Computed values

crystal & space group & system & method & remark & result \\
\hline
MgCd3Zn2O6 & P3m1 & Cu substituting for Zn (site 2 of 2), 25% Cu & r2SCAN+D4 & - & net spin magnetic moment per cell 1.084 μB; maximum local spin moment 0.706 μB \\
gallium selenide (GaSe) & - & neutral gallium-on-selenium antisite defect (Ga$_{Se}$) in a sheet, 36-atom supercell & DFT (r2SCAN) & - & net spin magnetic moment per cell 1 μB; maximum local spin moment 0.171 μB \\
MgZnO2 & R-3m & N substituting for O (next to 3 Mg and 3 Zn), 1 in 16 & DFT-PBE & doubtful & net spin magnetic moment per cell 1 μB \\
Sc2InN3 & I4/mmm & neutral Sc vacancy, 30-atom cell & DFT-PBE & doubtful: the moment doesn't fit the electron count, so bands are partly filled on this k-mesh & net spin magnetic moment per cell 1.874 μB; maximum local spin moment 0.138 μB \\
Cs$_3$Rb$_3$Cl$_3$IBr$_2$ & Cmm2, no. 35 & neutral missing cesium atom (v$_{Cs}$) (next to 2 Br, 4 Cl, 4 Cs, 2 I and 2 Rb), 36-atom supercell & DFT-PBEsol & - & net spin magnetic moment per cell 1 μB; maximum local spin moment 0.168 μB \\
PbCl2-type strontium fluoride & - & sulfur dopant on a fluorine site (S$_{F}$) (3-fold site), 1 out of 16 & DFT-PBEsol & - & net spin magnetic moment per cell 1 μB; maximum local spin moment 0.481 μB \\
Mg$_2$TiSiO$_6$ & R3, no. 146 & neutral missing titanium atom (v$_{Ti}$), 40-atom supercell & RPBE & - & net spin magnetic moment per cell 4 μB; maximum local spin moment 0.650 μB \\
CsAgBr2 & P21/m & S substituting for Br (4-fold site), 1 in 16 & BLYP & - & net spin magnetic moment per cell 0.979 μB; maximum local spin moment 0.217 μB \\
hafnium oxide (HfO$_2$) & Pca2$_1$, no. 29 & neutral missing hafnium atom (v$_{Hf}$), 24-atom supercell & AM05 & doubtful: the moment doesn't fit the electron count, so bands are partly filled on this k-mesh & net spin magnetic moment per cell 1.056 μB; maximum local spin moment 0.535 μB \\
cadmium sulfide (CdS) & I$\bar{4}$m2, no. 119 & manganese dopant on a cadmium site (Mn$_{Cd}$), 12.5% Mn-doped, under +2% (001) epitaxial strain & DFT-PBE & - & net spin magnetic moment per cell 5 μB; maximum local spin moment 4.144 μB \\
BaTiTe$_2$H$_2$ & Pmm2, no. 25 & neutral missing hydrogen atom (v$_{H}$) (2-fold site), +0.75% biaxial strain in the (100) plane of the ordered structure, 24-atom supercell & DFT-PBE & - & net spin magnetic moment per cell 0.998 μB; maximum local spin moment 0.445 μB \\
Li$_4$CoCuIn$_2$ & R3m, no. 160 & nickel dopant on a lithium site (Ni$_{Li}$) (next to 1 Co, 3 Cu and 4 Li), 1 out of 16 & DFT-PBEsol & doubtful & net spin magnetic moment per cell 0.364 μB; maximum local spin moment 0.932 μB \\
GaAlNP & P3m1 & neutral P vacancy (next to 1 Al and 3 Ga), under -1% of biaxial strain in the (0001) plane (on the ordered crystal's own axes), 32-atom cell & RPBE & doubtful & net spin magnetic moment per cell 0.327 μB; maximum local spin moment 0.028 μB \\
Ga$_4$Al$_4$P$_7$As & P3m1, no. 156 & germanium dopant on a phosphorus site (Ge$_{P}$) (site 3 of 7), 4.76% Ge doping & DFT-PBEsol & doubtful & net spin magnetic moment per cell 0.044 μB; maximum local spin moment 0.008 μB \\
SiGe5N8 & Pm & neutral N vacancy (site 3 of 8), 28-atom cell & DFT-PBEsol & doubtful & net spin magnetic moment per cell 0.165 μB; maximum local spin moment 0.028 μB \\
MgCd$_3$S$_2$Se$_2$ & P3m1, no. 156 & gold dopant on a magnesium site (Au$_{Mg}$), 1 out of 4 & rSCAN & doubtful: the moment doesn't fit the electron count, so bands are partly filled on this k-mesh & net spin magnetic moment per cell 0.778 μB; maximum local spin moment 0.196 μB \\
Hf$_3$S$_4$Se$_2$ & P$\bar{3}$m1, no. 164 & arsenic dopant on a selenium site (As$_{Se}$), 1 out of 8 & PBE+D3(BJ) & doubtful: the moment doesn't fit the electron count, so bands are partly filled on this k-mesh & net spin magnetic moment per cell 0.542 μB; maximum local spin moment 0.127 μB \\
matlockite (PbFCl) & P4/nmm & neutral F vacancy, 24-atom cell & DFT-PBE & - & net spin magnetic moment per cell 0.999 μB; maximum local spin moment 0.105 μB \\
Mg2Si & Fm-3m & neutral Mg vacancy, 24-atom cell & DFT (r2SCAN) & doubtful & net spin magnetic moment per cell 0.294 μB; maximum local spin moment 0.019 μB \\
HfZr$_3$O$_8$ & Pmm2, no. 25 & vanadium dopant on a zirconium site (site 2 of 2), 1 out of 6 & DFT (r2SCAN) & - & net spin magnetic moment per cell 1 μB; maximum local spin moment 0.758 μB \\
Hf$_3$ZrS$_6$Se$_2$ & Cm, no. 8 & arsenic dopant on a sulfur site (As$_{S}$) (site 5 of 6), 1 out of 12 & PBE+D3(BJ) & doubtful & net spin magnetic moment per cell 0.444 μB; maximum local spin moment 0.107 μB \\
Mg2CdZnO4 & P3m1 & neutral Zn vacancy, 32-atom cell & DFT (LDA) & doubtful: the moment doesn't fit the electron count, so bands are partly filled on this k-mesh & net spin magnetic moment per cell 1.629 μB; maximum local spin moment 0.262 μB \\
Sc$_4$S$_3$Se$_3$ & - & cadmium dopant on a scandium site (Cd$_{Sc}$) (next to 4 S and 2 Se) in a sheet, 1 out of 8 & DFT-PBE & doubtful & net spin magnetic moment per cell 0.462 μB; maximum local spin moment 0.049 μB \\
RbC$_2$N$_3$ & Pbcm, no. 57 & neutral missing rubidium atom (v$_{Rb}$), 24-atom supercell & DFT-PBEsol & - & net spin magnetic moment per cell 0.999 μB; maximum local spin moment 0.086 μB \\
tantalum pentoxide (Ta$_2$O$_5$) & Cmmm, no. 65 & zirconium dopant on a tantalum site (Zr$_{Ta}$), 25% Zr doping & PW91 & doubtful & net spin magnetic moment per cell 0.970 μB \\
MgCdF4 & Cmmm & neutral Mg vacancy, under +1.5% of biaxial strain in the (010) plane ({110} on the underlying tetragonal axes), 24-atom cell & DFT-PBEsol & - & net spin magnetic moment per cell 2 μB; maximum local spin moment 0.178 μB \\
Hf$_3$ZrO$_8$ & P$\bar{4}$m2, no. 115 & tantalum dopant on a hafnium site (Ta$_{Hf}$) (site 1 of 2), 8.33% Ta doping & DFT-PBE & - & net spin magnetic moment per cell 0.998 μB; maximum local spin moment 0.685 μB \\
GaAlN$_2$ & Pmc2$_1$, no. 26 & neutral interstitial hydrogen (H$_{i}$), 32-atom supercell & DFT-PBEsol & - & net spin magnetic moment per cell 1 μB; maximum local spin moment 0.429 μB \\
In$_5$Al$_3$N$_8$ & Cm, no. 8 & neutral missing indium atom (v$_{In}$) (site 3 of 5), 32-atom supercell & PBE+D3 & - & net spin magnetic moment per cell 3 μB; maximum local spin moment 0.519 μB \\
Sc$_2$In$_2$GaN$_5$ & Cm, no. 8 & neutral missing nitrogen atom (v$_{N}$) (site 2 of 5), 30-atom supercell & DFT (r2SCAN) & - & net spin magnetic moment per cell 1 μB; maximum local spin moment 0.066 μB \\
strontium titanate (SrTiO$_3$) & Amm2, no. 38 & neutral missing titanium atom (v$_{Ti}$), 30-atom supercell & DFT-PBE & doubtful & net spin magnetic moment per cell 3.998 μB \\
monoclinic LiYO$_2$ & - & neutral lithium-on-yttrium antisite defect (Li$_{Y}$), 32-atom supercell & DFT (LDA) & - & net spin magnetic moment per cell 1.98 μB; maximum local spin moment 0.203 μB \\